DFT results

Compound, Space group, System, Theory, Remark, Substitution energy [eV]
ordered GaP0.875As0.125, P3m1, "aluminum substitutional on gallium (Al_Ga) (site 6 of 8), 1 in 24", PET-OMAD-S (machine-learned potential), -, -0.29
Pb2Sn2SeTe3, P1, "chlorine substitutional on selenium (Cl_Se), 1 in 4", DFT-HSE06, doubtful: it includes the strain energy of another functional's geometry, 0.17
Sr2AlNbO6, Fm-3m, "sodium substitutional on aluminum (Na_Al), 1 in 4", SevenNet-l3i5 (machine-learned potential), doubtful, 8.07
NbRh, P4/mmm, "sodium substitutional on rhodium (Na_Rh), 1 in 16", MACE-MPA-0 (machine-learned potential), -, 3.75
CsKNa2Te2, P4mm, "arsenic substitutional on tellurium (As_Te) (site 2 of 2), 1 in 8", DFT-PBEsol, -, 2.62
Fe3PtPdNi3, P4mm, "Ag substituting for Pd, 1 in 4", DFT-r2SCAN, -, 1.30
NbW3Mo2, P4/mmm, "vanadium substitutional on tungsten (next to 8 W), 1 in 12", PET-OMat-S (machine-learned potential), -, -0.28
Zr2Si, I4/mcm, "antimony substitutional on silicon (Sb_Si), 1 in 8", DFT-HSE06, -, 0.42
hexagonal WSi2, P6222, "Pd substituting for Si, 1 in 18", DFT-HSE06, doubtful: it includes the strain energy of another functional's geometry, 0.31
CuInSiO4, Imma, "bismuth substitutional on silicon (Bi_Si), 1 in 6", r2SCAN+D3(BJ), doubtful: it includes the strain energy of another functional's geometry, 4.47
LaAuIn5, P4/mmm, "Al substituting for In (12-fold site), 1 in 20", DFT-PBEsol, -, 0.33
Zr2Ni2Au, P4/mbm, "tungsten substitutional on zirconium (W_Zr), 1 in 12", PET-MAD-S 1.6 (machine-learned potential), -, 2.22
Cu2ZnGeTe4, I-4, "V substituting for Cu (site 2 of 2), 1 in 8", DFT-PBEsol, -, 1.04
RbIO3, Pmn21, "phosphorus substitutional on oxygen (P_O) (2-fold site), 1 in 24", PBEsol+D3, doubtful: it includes the strain energy of another functional's geometry, 4.85
ordered InP0.5Sb0.5, Pm, "lead substitutional on indium (Pb_In) (site 4 of 6), 1 in 12", DFT-HSE06, -, 1.40
Ba2YbNbO6, Fm-3m, "fluorine substitutional on oxygen (F_O), 1 in 18", SevenNet-l3i5 (machine-learned potential), -, -3.49